Calculated properties

According to r²SCAN+rVV10, the (103) surface of NdGaCl4 [I4_1/amd, tetragonal] has an E_surf of 0.28 J m-2.
At the r²SCAN+rVV10 level, Sr4BeSb2Te2 [Pccm, orthorhombic] shows an atomic volume of 33.0 Å³/atom.
At the HSE level, ordered Mg0.2Cd0.2Zn0.6O [Pna2_1, orthorhombic] shows a calculated energy band gap of 2.55 eV.
Measurements on Ta (Im-3m) find a mean surface energy of 2.5 J/m² (solid at melting point). At the r²SCAN+rVV10 level, the (310) surface of tantalum [Im-3m, cubic] shows an E_surf of 3.06 J m-2.
According to GGA-PBEsol, Li7Ho2Ir4B6 [P4/mbm, tetragonal] has an E_f of -0.29 eV/atom.
According to r²SCAN, PaCuC [P4_2/mmc, tetragonal] (spin-paired calculation) has a calculated energy band gap of 0.00 eV.
At the r²SCAN+rVV10 level, TiTaO4 [P2/m, monoclinic] shows an area-normalized exfoliation energy of 23.4 meV/Å².
At the r²SCAN level, Sc3ThZrCN4 [P2_1/m, monoclinic] shows a bulk modulus K of 177 GPa.
According to HSE06, as a correction to r²SCAN+rVV10, the (001) surface of KBaTeF [P4/nmm, tetragonal] has an IP (HSE06, most stable facet) of 3.32 eV and an E_vac − EC (HSE06) of 0.38 eV.
At the r²SCAN+rVV10, against HSE06's band edges level, As-site Ge in chalcopyrite cadmium silicon arsenide [I-42d, tetragonal] shows an acceptor transition level of the dopant relative to the valence-band maximum of 0.43 eV and a distance of the deepest charge transition level from the closer band edge of 0.43 eV.
At the r²SCAN+rVV10 level, AgNiVO4 [Pnma, orthorhombic] shows a theoretical density of 5.85 g/cm³, an energy above the lowest-energy combination of other phases of 28 meV/atom and an E_coh per atom of 5.19 eV/atom.
According to HSE, HfGeSe4 [P2_1/c, monoclinic] has a calculated energy band gap of 1.39 eV.